{"compound": "gaseous NbF⁻", "system": "quartet, anion of: niobium monofluoride", "method": "ωB97M-V//ωB97X-D3(BJ)", "remark": "a ground state's spin is unsure", "sextet–quartet electronic energy gap, E(sextet) − E(quartet) [eV]": 0.30}
{"compound": "gaseous W(NH2)", "system": "name: amidotungsten", "method": "PBE0-D3(BJ)//ωB97X-D3(BJ)", "remark": "a ground state's spin is unsure", "sextet–quartet electronic energy gap, E(sextet) − E(quartet) [eV]": -0.07}
{"compound": "gaseous CrBr2⁺", "system": "quartet, cation of: chromium dibromide", "method": "PBE0-D3(BJ)//ωB97X-D3(BJ)", "sextet–quartet electronic energy gap, E(sextet) − E(quartet) [eV]": 0.30}
{"compound": "gaseous Fe(PF3)⁻", "system": "quartet, anion of: (trifluorophosphine)iron", "method": "ωB97M-V//ωB97X-D3(BJ)", "sextet–quartet electronic energy gap, E(sextet) − E(quartet) [eV]": 0.62}
{"compound": "gaseous VI⁻", "system": "quartet, anion of: vanadium monoiodide", "method": "PBE0-D3(BJ)//ωB97X-D3(BJ)", "remark": "a ground state's spin is unsure", "sextet–quartet electronic energy gap, E(sextet) − E(quartet) [eV]": -0.12}
{"compound": "gaseous W(N2)⁻", "system": "quartet, anion of: (dinitrogen)tungsten", "method": "r2SCAN-D4//ωB97X-D3(BJ)", "remark": "a ground state's spin is unsure", "sextet–quartet electronic energy gap, E(sextet) − E(quartet) [eV]": 0.24}
{"compound": "gaseous Nb(OEt)⁻", "system": "quartet, anion of: ethoxoniobium", "method": "PBE0-D3(BJ)//ωB97X-D3(BJ)", "sextet–quartet electronic energy gap, E(sextet) − E(quartet) [eV]": 0.15}
{"compound": "gaseous RuI3", "system": "name: ruthenium triiodide", "method": "PBE0-D3(BJ)//ωB97X-D3(BJ)", "sextet–quartet electronic energy gap, E(sextet) − E(quartet) [eV]": 0.15, "electronic energy difference E(doublet) − E(quartet) [eV]": 0.42}
{"compound": "gaseous Mo(C2H4)⁻", "system": "quartet, anion of: (ethylene)molybdenum", "method": "B2GP-PLYP-D3(BJ)//ωB97X-D3(BJ)", "remark": "a ground state's spin is unsure", "sextet–quartet electronic energy gap, E(sextet) − E(quartet) [eV]": 0.06}
{"compound": "gaseous Mo(CO)(NH3)⁻", "system": "quartet, anion of: ammine(carbonyl)molybdenum", "method": "PBE0-D3(BJ)//ωB97X-D3(BJ)", "sextet–quartet electronic energy gap, E(sextet) − E(quartet) [eV]": 0.21}
{"compound": "gaseous WCl2⁻", "system": "quartet, anion of: tungsten dichloride", "method": "ωB97M-V//ωB97X-D3(BJ)", "remark": "a ground state's spin is unsure", "sextet–quartet electronic energy gap, E(sextet) − E(quartet) [eV]": 0.12}
{"compound": "gaseous WHF⁻", "system": "quartet, anion of: fluorohydridotungsten", "method": "r2SCAN-D4//ωB97X-D3(BJ)", "remark": "a ground state's spin is unsure", "sextet–quartet electronic energy gap, E(sextet) − E(quartet) [eV]": -0.13}
{"compound": "gaseous FeCp(OH)⁺", "system": "quartet, cation of: (cyclopentadienyl)(hydroxo)iron", "method": "ωB97M-V//ωB97X-D3(BJ)", "remark": "a ground state's spin is unsure; spin-contaminated", "sextet–quartet electronic energy gap, E(sextet) − E(quartet) [eV]": 0.15, "electronic energy difference E(doublet) − E(quartet) [eV]": 0.16}
{"compound": "gaseous W(PF3)2⁺", "system": "quartet, cation of: bis(trifluorophosphine)tungsten", "method": "r2SCAN-D4//ωB97X-D3(BJ)", "remark": "a ground state's spin is unsure", "sextet–quartet electronic energy gap, E(sextet) − E(quartet) [eV]": 0.18}
{"compound": "gaseous Mn(allyl)2", "system": "name: bis(allyl)manganese", "method": "r2SCAN-D4//ωB97X-D3(BJ)", "remark": "a ground state's spin is unsure", "sextet–quartet electronic energy gap, E(sextet) − E(quartet) [eV]": 0.30}
{"compound": "gaseous RuS⁻", "system": "quartet, anion of: ruthenium monosulfide", "method": "B2GP-PLYP-D3(BJ)//ωB97X-D3(BJ)", "remark": "spin-contaminated", "sextet–quartet electronic energy gap, E(sextet) − E(quartet) [eV]": 0.41}
{"compound": "gaseous W(NMe2)", "system": "name: (dimethylamido)tungsten", "method": "B2GP-PLYP-D3(BJ)//ωB97X-D3(BJ)", "sextet–quartet electronic energy gap, E(sextet) − E(quartet) [eV]": 0.47}
{"compound": "gaseous NbH⁻", "system": "quartet, anion of: niobium monohydride", "method": "r2SCAN-D4//ωB97X-D3(BJ)", "remark": "a ground state's spin is unsure", "sextet–quartet electronic energy gap, E(sextet) − E(quartet) [eV]": -0.25}
{"compound": "gaseous CoOCl2", "system": "name: dichlorooxocobalt", "method": "ωB97M-V//ωB97X-D3(BJ)", "sextet–quartet electronic energy gap, E(sextet) − E(quartet) [eV]": 0.29}
{"compound": "gaseous Mo(CO)(N2)⁻", "system": "quartet, anion of: carbonyl(dinitrogen)molybdenum", "method": "r2SCAN-D4//ωB97X-D3(BJ)", "remark": "a ground state's spin is unsure", "sextet–quartet electronic energy gap, E(sextet) − E(quartet) [eV]": 0.63}
{"compound": "gaseous RuCl4⁻", "system": "quartet, anion of: ruthenium tetrachloride", "method": "ωB97M-V//ωB97X-D3(BJ)", "sextet–quartet electronic energy gap, E(sextet) − E(quartet) [eV]": 0.25, "electronic energy difference E(doublet) − E(quartet) [eV]": 0.40}
{"compound": "gaseous Mo(NCMe)2⁻", "system": "quartet, anion of: bis(acetonitrile)molybdenum", "method": "r2SCAN-D4//ωB97X-D3(BJ)", "sextet–quartet electronic energy gap, E(sextet) − E(quartet) [eV]": 0.23}
{"compound": "gaseous RuClBr3⁻", "system": "quartet, anion of: tribromochlororuthenium", "method": "PBE0-D3(BJ)//ωB97X-D3(BJ)", "remark": "a ground state's spin is unsure", "sextet–quartet electronic energy gap, E(sextet) − E(quartet) [eV]": 0.03, "electronic energy difference E(doublet) − E(quartet) [eV]": 0.39}
{"compound": "gaseous W(OH)", "system": "name: hydroxotungsten", "method": "B2GP-PLYP-D3(BJ)//ωB97X-D3(BJ)", "remark": "a ground state's spin is unsure", "sextet–quartet electronic energy gap, E(sextet) − E(quartet) [eV]": 0.02}
{"compound": "gaseous CoO2", "system": "name: cobalt dioxide", "method": "B2GP-PLYP-D3(BJ)//ωB97X-D3(BJ)", "remark": "a ground state's spin is unsure", "sextet–quartet electronic energy gap, E(sextet) − E(quartet) [eV]": 0.66}